Computed values

an isolated pair of neutral Sn and Cs atoms, lowest electronic state found, spin-unrestricted; scalar-relativistic r²SCAN; twice the total spin projection (2S_z) at 0.9 Å 3; twice the total spin projection (2S_z) at 1 Å 1; twice the total spin projection (2S_z) at 1.1 Å 1; twice the total spin projection (2S_z) at 1.2 Å 1; twice the total spin projection (2S_z) at 1.3 Å 1; twice the total spin projection (2S_z) at 1.4 Å 1
amorphous InGaZnO4 cooled from the melt at 3 K/ps, O atom (bonded to 1 In and 2 Ga; to 1 In, 2 Ga and 1 Zn without the defect; 3.37 Å from the defect) at interstitial H (charge -1; as H on metal; nearest metals Zn at 1.7 Å, In at 1.8 Å, In at 2.8 Å, Ga at 3.3 Å and Zn at 3.5 Å); LAK on r²SCAN geometries (remark: such values missed their lab check; a learned potential made the glass; usually not the lowest form at this charge); ¹⁷O NMR quadrupolar coupling parameter C_Q 5.59 MHz
polar orthorhombic (Pca21) ZrO2, (001) film at -1% biaxial strain, uniform polarization reversal with oxygen crossing the cation planes, through Pbcm; r²SCAN (remark: the same calculation in r2SCAN+rVV10 missed its lab check; real films switch at far lower fields); intrinsic coercive field from the maximum slope of the switching path, forward 14.8 MV/cm; ideal coercive field from the steepest point of the switching energy profile, backward 14.8 MV/cm
clean (110) facet of W, reaction HfCp(NMe2)3 → C11H22HfN3* + H* (by C-H scission; HfCp(NMe2)3 = (cyclopentadienyl)tris(dimethylamido)hafnium) at a full inhibitor layer of butanal (bound by butanal → C4H7O* + ½ H2; 4.0 per nm²), 1.48 nm² cell, gas at 10 Pa; transition-state theory on optB88-vdW//r²SCAN+rVV10 (remark: not checked against measurements; a product has no bond to the surface, and might desorb; with estimated vibrations); log10(k_−1/s⁻¹) for the reverse step at 250 °C -1.0
single Mo adatom on the Ta(110) surface alloy with 25 at.% Mg in the outermost layer; transition-state theory on RPBE with r²SCAN+rVV10's prefactor (remark: not checked against measurements; the adatom is metastable, as it's lower once it enters or rearranges the surface; the added element's arrangement is assumed; the prefactor is assumed, and may be tenfold off); rate constant kex(25 °C) per path for exchange with a surface atom 0.98 s⁻¹; rate constant kex(100 °C) per path for exchange with a surface atom 390 s⁻¹; rate constant kex(250 °C) per path for exchange with a surface atom 360000 s⁻¹; rate constant kex(400 °C) per path for exchange with a surface atom 1.6e+07 s⁻¹
OH-terminated α-cristobalite SiO2(101) bearing 4.9 single Si–OH groups per square nanometer, F atom (bonded to Ge; accepting an H bond from O; one of 3 alike) of intact adsorbed GeF4, coverage 0.61 per nm²; HSE06 ΔSCF on r²SCAN+rVV10 geometries (remark: not checked against measurements; at best metastable, as a reacted form is lower); ΔEB(F 1s) relative to Ge-bonded F in GeF4 gas -1.71 eV
gaseous MoO2(NEtMe)⁺, singlet, cation of: (ethylmethylamido)dioxomolybdenum; ωB97X-D3(BJ); shortest Mo–O bond length (central atom to ligand) 1.652 Å; longest Mo(center)–O(ligand) distance 1.666 Å; Mo–N interatomic distance 1.862 Å; min ∠N-Mo-O 106 deg; max. bond angle N-Mo-O 107 deg; O–Mo–O angle 110 deg
Ti_Ni substitutional defect 0.7 Å beneath the Ni-terminated (100) surface of δ-Ni2Si, axes b < a < c; r²SCAN+rVV10 on rescaled rev-vdW-DF2 geometries (remark: the same calculation in rev-vdW-DF2 missed its lab check on pure metals; a host atom moved far off its site); energy of segregation from the corresponding site 3.8 Å deep to this site (negative if favorable) -0.15 eV
CO2 adsorbed on amorphous HfO2 with 6.7 OH per nm², coverage 0.84 per nm², intact; RPBE-D3//r²SCAN+rVV10 (remark: not checked against measurements; one small patch, and a learned potential made the glass; at best metastable, as a reacted form is lower in r2SCAN+rVV10); adsorption energy, negative when adsorption is favourable -0.39 eV
Si + Mo system (two neutral atoms in free space), lowest electronic state found, the interaction energy over the bare nuclei's repulsion; scalar-relativistic r²SCAN (remark: not checked against measurements); Coulomb screening function at an internuclear distance of 1.1 Å 0.00869; Coulomb screening function at an internuclear distance of 1.2 Å 0.00601; Coulomb screening function at an internuclear distance of 1.3 Å 0.00410; Coulomb screening function at an internuclear distance of 1.4 Å 0.00268; Coulomb screening function at an internuclear distance of 1.5 Å 0.00168; Coulomb screening function at an internuclear distance of 1.6 Å 0.000950
reaction HF* → F* + H* on Si-terminated tetragonal MoSi2(112) precovered with 14.5 F per nm², 1.24 nm² cell; harmonic transition-state theory on optB88-vdW//rev-vdW-DF2 (remark: the same calculation in rev-vdW-DF2 missed its lab check on clean surfaces' barriers; the surface itself rearranges; an adsorbed state may be short-lived; the layer has a lower arrangement that the search missed; the layer rearranges into a higher form than its reference, and a lower one may exist; may include a further rebuilding of the surface); log10 of the forward rate coefficient in s⁻¹ at 200 °C 2.7; log10 of the forward rate coefficient in s⁻¹ at 300 °C 4.2; log10 of the forward rate coefficient in s⁻¹ at 400 °C 5.4
wurtzite ZnO (P63mc), F on O's site next to a vacancy of Zn, charge 0, spin 1/2, about C1 symmetry, nucleus: Zn with 4 O at 1.94 to 2.00 Å, 2.0 Å from the atom with the most spin, the higher in isotropic coupling's size of 2 such; DD-PBE0 on HSE06 geometries; zinc-67 nuclear quadrupole coupling constant (NQCC) 16.3 MHz; net spin within the atom's Voronoi cell 0.006 electrons
amorphous In-Ti oxide (In:Ti = 5:1); DD-PBE0 (remark: a learned potential made the glass; not checked against measurements); optical dielectric constant 4.17
alpha-alumina (R-3c, No. 167), Ge_Al-Va_Al pair, charge -1, spin 1/2, about C1 symmetry, nucleus: O with 3 Al at 1.77 to 1.84 Å, 2.7 Å from the atom with the most spin; DD-PBE0 on HSE06 geometries; ¹⁷O isotropic hyperfine coupling constant -4.89 MHz; b(¹⁷O) in A∥ = a + 2b -4.01 MHz; ¹⁷O quadrupolar coupling constant CQ 3.98 MHz; net spin within the atom's Voronoi cell 0.020 electrons
addition channel of the gas-phase MoO2Br2 + BCl3 reaction leading to MoO(BCl2O)Br2Cl; ωB97M-V//ωB97X-D3(BJ) (remark: not checked against measurements); activation enthalpy ΔH‡ at 298 K for the singlet pathway from isolated reactants 9.8 kJ mol⁻¹
half-Heusler HfRuSb, r2SCAN structure; r²SCAN + SOC; ρ₀ × λ, isotropic constant electron mean free path 10.7 ×10⁻¹⁶ Ω m²
the aqueous oxidation of the Si-Si bond of Si(OH)3-SiH3 (a cluster model of silicon) by H2O2 with HF, 3 further explicit waters, etchant at 1 mol/L, its parts already together, an alternative to the lowest path found, multistep oxidation; r²SCAN-D4/SMD//B3LYP-D4 (remark: this method missed its lab check); Gibbs free energy barrier at 25 °C (largest rise from the reactants or any preceding minimum) 54.5 kJ mol⁻¹
amorphous In-Ga-Zn oxide (In:Ga:Zn = 3:1:2), O atom (bonded to 3 In and 1 Zn; to 2 In and 1 Zn without the defect; 3.13 Å from the defect) at an O vacancy holding one H (charge -1; as H on metal; the missing O was bonded to 3 In and 1 Zn; nearest metals Zn at 1.7 Å, In at 2.1 Å, In at 2.4 Å, In at 2.5 Å and In at 3.5 Å); r²SCAN (remark: such values missed their lab check; a learned potential made the glass; it may ionize in a larger cell; metals trap two of the electrons, and in HSE06 such forms are almost never as stable as charge +1); ¹⁷O NMR quadrupolar coupling parameter C_Q 2.47 MHz; quadrupolar asymmetry parameter ηQ 0.60
β-silicon nitride, Ge_N, charge -2, spin 1/2, on the N site with 3 Si at a mean 1.74 Å, about Cs symmetry, nucleus: N with 3 Si at 1.74 to 1.75 Å, 2.67 Å from the atom with the most spin; HSE (remark: this charge is never the stable one); p-projected spin magnetization within the atom's PAW sphere 0.009 electrons
Ru(acac)3 on Ru(0001) with 7.5 preadsorbed H atoms per nm², 1.59 nm² cell, acac: acetylacetonate; rev-vdW-DF2; shortest adsorbate-to-substrate C–Ru bond distance 2.21 Å; shortest adsorbate-to-substrate O–Ru bond distance 2.00 Å; longest C-C bond length in the adsorbate 1.52 Å; d_max(Ru-O) within the adsorbate 2.11 Å; d_max(C-O) within the adsorbate 1.41 Å
bare (110) face of NiAl, C atom (bonded to 2 O and C, and to Ni of the surface) of intact adsorbed CF3COOH, coverage 1.08 per nm²; r²SCAN ΔSCF on r²SCAN+rVV10 geometries (remark: its lab check passed, but had no case like this); binding energy of the C 1s photoemission line (zero at the Fermi level, calibrated using one measured line) 286.67 eV
hafnon (hafnium silicate), B_Si, charge 0, spin 1/2, about Cs symmetry, nucleus: Hf with 8 O at 2.11 to 2.33 Å, 3.94 Å from the atom with the most spin; HSE (remark: the isotropic part lacks core polarization); ¹⁷⁷Hf principal hyperfine coupling constant (smallest in magnitude) -2.39 MHz; ¹⁷⁷Hf A-tensor eigenvalue of intermediate magnitude -2.99 MHz; ¹⁷⁷Hf principal hyperfine coupling constant (largest in magnitude) -3.09 MHz
an isolated pair of neutral F and Ga atoms, lowest electronic state found, relative to the separate atoms; scalar-relativistic ωB97M-V (remark: not checked against measurements); interatomic potential at 0.45 Å 750.2 eV; interatomic potential at 0.5 Å 545.7 eV; interatomic potential at 0.6 Å 307.2 eV; interatomic potential at 0.7 Å 183.3 eV; interatomic potential at 0.8 Å 112.0 eV; interatomic potential at 0.9 Å 64.99 eV
gaseous Ta(NtBu)(NEt2)2⁺, singlet, rearranged, cation of: (tert-butylimido)bis(diethylamido)tantalum; ωB97X-D3(BJ); q_Hirshfeld(Ta) 0.75 e
uncovered (111) face of copper, C atom (bonded to 2 C and N) of intact adsorbed aniline, coverage 1.14 per nm²; PBEsol ΔSCF on r²SCAN+rVV10 geometries (remark: not checked against measurements); core-level C 1s binding-energy shift (relative to C bonded to N and 2 C in gaseous aniline, after adding the adsorbate-free surface's work function) -0.72 eV
orthorhombic Hf0.5Zr0.5O2 between W(001) electrodes with 6.0 more O per nm², W atom (bonded to 1 O at 1.85 Å and 7 W at 2.62 to 3.23 Å; 3.1 Å from the defect's centre; in the electrode's outer plane that the polarization points away from) at F on O's site (1.9 Å into the orthorhombic Hf0.5Zr0.5O2 from the electrode's outer plane that the polarization points away from) in a stack; LAK ΔSCF on r²SCAN geometries (remark: atoms' shifts narrowly missed their lab check; one small model of the interface; the stack has a lower, rebuilt form); tungsten 4f7/2 photoelectron binding energy Eb below the Fermi level, calibrated to one experimental reference line 31.27 eV; W 4f core-level shift (CLS) referenced to the mean binding energy within the electrode in the absence of the defect 0.23 eV
H-terminated Ge(110) except at the reaction site, reaction H2S(g) → SH* + H* (dissociative adsorption) at two bonded surface atoms (bare Ge and bare Ge), 1.36 nm² cell; r²SCAN+rVV10 (remark: not checked against measurements); adsorption energy before reaction (negative if bound) -0.72 eV; ΔE_rxn from the separated reactants to the product -1.86 eV
CF3CO(ads) → CF2CO(ads) + F(ads) on the Ir(211) surface; harmonic transition-state theory on RPBE//rev-vdW-DF2; log10 of the forward rate coefficient in s⁻¹ at 200 °C -0.1; log10 of the forward rate coefficient in s⁻¹ at 300 °C 2.3; log10 of the forward rate coefficient in s⁻¹ at 400 °C 3.9; log10 of the site-normalized backward rate constant in s⁻¹ at unit coverages, 300 °C 6.6
indium phosphide, O_P, neutral, 1 unpaired electron, 1e20 defects/cm³; PBEsol (partly with r²SCAN force constants) + T-matrix and Boltzmann transport (remark: the same calculation in r2SCAN missed its lab check; leaves out scattering by the defect's spin or reorientation); average phonon-defect scattering rate at 0.5 THz due to force-constant changes only 0.016 ns⁻¹; average phonon-defect scattering rate at 1 THz due to force-constant changes only 0.48 ns⁻¹; average phonon-defect scattering rate at 1.5 THz due to force-constant changes only 6.1 ns⁻¹; average phonon-defect scattering rate at 2 THz due to force-constant changes only 33 ns⁻¹; average phonon-defect scattering rate at 3 THz due to force-constant changes only 1.3 ns⁻¹
polar orthorhombic (Pca21) ZrO2 with Si on 6.25% of the cation sites, (001) film at -3% biaxial strain, one quasi-random Zr30Si2O64 cell, single domain, axis 1 the long one and 3 along the polarization as counted from fluorite; r²SCAN+rVV10 (remark: not checked against measurements; functionals disagree widely); effective piezoelectric coefficient d33,f of a clamped film along the film normal 0.01 pm/V
amorphous In-Ga-Zn-O (In:Ga:Zn = 2:2:1), O atom (bonded to 1 In, 1 Ga and 1 Zn; 3.16 Å from the defect) at interstitial H (charge +1; as a hydroxyl; nearest metals Zn at 2.4 Å, Zn at 2.4 Å, In at 2.7 Å, In at 3.4 Å and Ga at 3.5 Å); r²SCAN (remark: not checked against measurements; a learned potential made the glass; without the cell's charged background, about 0.2 eV higher per unit of positive charge; with the core hole its sign may differ); O 1s XPS binding energy shift (initial-state approximation) referenced to the mean of all O sites in the defect-free film -0.15 eV; initial-state contribution to the O 1s binding energy shift, referenced to the same atom with no defect present 0.22 eV
aqueous ligand substitution [TeO(OH)5]⁻ + C2H5NO2 → [TeO(C2H4NO2)(OH)4]⁻ + H2O, ligand, in any protonation state: glycinate; LC-ωPBE-D3(BJ)/SMD//B3LYP-D4 with no outer waters (remark: not checked against measurements, and ωB97M-V/SMD's mean absolute error on binding constants is 8.1 log units); logarithm of the equilibrium constant (log_10 K) at 25 °C -3.0